First-principles data

r2SCAN gives the (001) surface of ScPd4Au5 in P-1 (6.1 Å film) a calculated VBM–CBM gap of 0.00 eV. rVV10 gives GaYI4 in C2/m, No. 12 an enthalpy of formation of -1.42 eV/atom. HSEsol gives AuCo2Hf5 in I4/mcm, No. 140 a DOS near E_F (about ±0.4 eV) of 0.669 states/eV per atom. HISS gives the (10-10) facet of Zn3Ni2PtZr3 in P-62m, No. 189 (film thickness 18.0 Å) (remark: doubtful: it includes the strain energy of another functional's geometry) a specific surface energy of 2.23 J m⁻². PBEsol+SOC predicts that the (100) facet of Ni2CeP2 in I4/mmm, No. 139 (film thickness 5.8 Å) has a specific surface energy of 1.75 J m⁻². r2SCAN+rVV10+SOC gives the (110) surface of Pb4SnS5 in C2/m (7.8 Å film) a calculated direct band gap of 1.366 eV. r2SCAN predicts that the (11-20) surface of Rh2Co5 in R-3m (6.4 Å film) has a work function φ of 4.46 eV. r2SCAN gives Cd3Zn3Te4Se2 in Cm an average volume per atom of 29.7 Å^3/atom. r2SCAN gives Bi5ZnSr8 in I-4, No. 82 a unit cell dimension a of 10.17 Å and a c-axis length of 10.17 Å. r2SCAN predicts that the (010) facet of SnZnPSb in Cc, No. 9 (film thickness 12.7 Å) has an ionization potential of 4.94 eV. r2SCAN predicts that a neutral vacant C site (Va_C) (next to 5 Ti and 1 V) in VTi5C3N3 in Pm, No. 6 (24 atoms per supercell) has an avg. 1NN radial relaxation around the defect (+ outward, − inward) of 0.110 Å and a largest host-atom relaxation distance of 0.234 Å. LDA gives the (11-20) facet of Al2C in P-3m1, No. 164 (film thickness 7.7 Å) (remark: doubtful: it includes the strain energy of another functional's geometry) a specific surface energy of 2.10 J m⁻². BEEF-vdW predicts that a neutral Po interstitial in LaPo in Fm-3m (32-atom cell) has a DOS near E_F (about ±0.4 eV) of 0.984 states/eV per atom. r2SCAN gives the (100) facet of Sc2Si3 in Fdd2, No. 43 (film thickness 4.5 Å) a work function φ of 3.33 eV. sX-LDA gives PbZnF6 in R-3, No. 148 a calculated VBM–CBM gap of 4.45 eV. r2SCAN predicts that CdAl4Sb2As2Se in Pm (remark: doubtful: it includes the strain energy of another functional's geometry) has a ΔH_mix relative to CdAl4As4Se (R3m) and CdAl4Sb4Se (R3m) of 24.91 meV atom⁻¹.